DFT results

Q: What does DFT (r2SCAN) give for brownmillerite Ba<sub>2</sub>In<sub>2</sub>O<sub>5</sub>?
A: The net magnetization is 0.00 Bohr magnetons per atom.

Q: What does DFT (r2SCAN) give for rock-salt ThP?
A: The net magnetization is 0.00 Bohr magnetons per atom.

Task: estimate the DFT (r2SCAN) result for Rb<sub>3</sub>AsS<sub>4</sub> (I-43m).
Answer: net magnetization 0.00 Bohr magnetons per atom

Q: What does DFT (r2SCAN) give for vacancy-ordered double perovskite Cs<sub>2</sub>WCl<sub>6</sub> (remark: the magnetic order is undecided)?
A: The net magnetization is 0.00 Bohr magnetons per atom.

Task: estimate the DFT (r2SCAN) result for Mg16Al13 (I-43m).
Answer: net magnetization 0.00 Bohr magnetons per atom

Task: estimate the DFT (r2SCAN) result for Ga<sub>2</sub>O<sub>3</sub> (Cc).
Answer: net magnetization 0.00 Bohr magnetons per atom

Q: What does hybrid DFT (HSE06) give for Na3Ca3AlAs4 (P63mc)?
A: The net magnetization is 0.00 Bohr magnetons per atom.

Task: estimate the DFT (r2SCAN) result for Ti<sub>4</sub>C<sub>3</sub>O (R-3m).
Answer: net magnetization 0.00 Bohr magnetons per atom

Q: What does DFT (r2SCAN) give for AgMnF6 (P-1) (remark: the magnetic order is undecided)?
A: The net magnetization is 0.25 Bohr magnetons per atom.

Task: estimate the DFT (r2SCAN) result for CoNi (R-3m).
Answer: net magnetization 1.27 Bohr magnetons per atom
In the lab, CoNi (Fm-3m) shows a saturation moment per atom of 1.2 μB (extrapolated to 0 K and infinite field, magnetic induction).

Task: estimate the DFT (r2SCAN) result for Fe2Ir (Cmcm).
Answer: net magnetization 2.34 Bohr magnetons per atom

Q: What does DFT (r2SCAN) give for Ba<sub>2</sub>Cu<sub>6</sub>P<sub>5</sub> (I4/mmm)?
A: The net magnetization is 0.00 Bohr magnetons per atom.

Task: estimate the DFT (r2SCAN) result for EuIr<sub>2</sub>Al<sub>2</sub> (P4/nmm) (remark: the magnetic order is undecided).
Answer: net magnetization 0.00 Bohr magnetons per atom

Q: What does DFT (r2SCAN) give for Sr<sub>2</sub>LuOsO<sub>6</sub> (P2<sub>1</sub>/c)?
A: The net magnetization is 0.00 Bohr magnetons per atom.

Task: estimate the DFT (r2SCAN) result for Ti<sub>2</sub>Cu (I4/mmm).
Answer: net magnetization 0.00 Bohr magnetons per atom

Task: estimate the DFT (r2SCAN) result for HfTa2AlC2 (P63/mmc).
Answer: net magnetization 0.00 Bohr magnetons per atom

Task: estimate the DFT (r2SCAN) result for La12Ni6Pb (Im-3).
Answer: net magnetization 0.00 Bohr magnetons per atom

Q: What does DFT (r2SCAN) give for NdNiC<sub>2</sub> (Amm2) (remark: 4f moments left out)?
A: The net magnetization is 0.00 Bohr magnetons per atom.

Q: What does DFT (r2SCAN) give for Ba<sub>2</sub>P<sub>7</sub>Br (P2<sub>1</sub>/m)?
A: The net magnetization is 0.00 Bohr magnetons per atom.

Q: What does DFT-PBEsol give for Sr<sub>2</sub>Co<sub>4</sub>GaSi<sub>3</sub> (P4mm)?
A: The net magnetization is 0.00 Bohr magnetons per atom.

Task: estimate the r²SCAN+rVV10 result for Rb<sub>3</sub>SeF (Pm-3m).
Answer: net magnetization 0.00 Bohr magnetons per atom

Q: What does DFT (r2SCAN) give for Hf<sub>2</sub>CoCuGe<sub>2</sub> (P3m1)?
A: The net magnetization is 0.00 Bohr magnetons per atom.

Q: What does DFT (r2SCAN) give for Mn<sub>2</sub>Fe<sub>3</sub>Ge (P2/c)?
A: The net magnetization is 0.00 Bohr magnetons per atom.

Task: estimate the DFT (r2SCAN) result for Mn<sub>2</sub>NiPtSb<sub>2</sub> (R3m).
Answer: net magnetization 1.37 Bohr magnetons per atom

Q: What does DFT (r2SCAN) give for Ba2NiZn (Amm2)?
A: The net magnetization is 0.00 Bohr magnetons per atom.

Q: What does DFT (r2SCAN) give for Nb<sub>3</sub>Zn<sub>3</sub>N (Fd-3m)?
A: The net magnetization is 0.00 Bohr magnetons per atom.

Task: estimate the DFT (r2SCAN) result for Ca5SeS4 (I4/mmm).
Answer: net magnetization 0.00 Bohr magnetons per atom

Task: estimate the hybrid DFT (HSE06) result for LiCrSnO<sub>4</sub> (Imma).
Answer: net magnetization 0.00 Bohr magnetons per atom

Q: What does DFT (r2SCAN) give for YMnGe<sub>2</sub> (Pbam) (remark: the magnetic order is undecided)?
A: The net magnetization is 0.88 Bohr magnetons per atom.

Task: estimate the DFT (r2SCAN) result for Fe2Ni (P-3m1).
Answer: net magnetization 2.12 Bohr magnetons per atom

Q: What does BEEF-vdW give for L21 Cu<sub>2</sub>HfAl?
A: The net magnetization is 0.00 Bohr magnetons per atom.

Task: estimate the r²SCAN+rVV10 result for Ca2HgSb (Amm2).
Answer: net magnetization 0.00 Bohr magnetons per atom